DFT results

We ran LAK on r2SCAN geometries on an In atom (bonded to 4 O; to 5 O without the defect; 1.91 Å from the defect) at an O vacancy (charge 0; the missing O was bonded to 2 In and 1 Ga; nearest metals In at 1.9 Å, In at 1.9 Å, Ga at 3.0 Å, In at 3.1 Å and Ga at 3.5 Å) in am-InGaZnO4 (remark: such values missed their lab check, which had only other elements; a learned potential made the glass) and found that its indium-115 quadrupolar coupling C_Q is 161 MHz.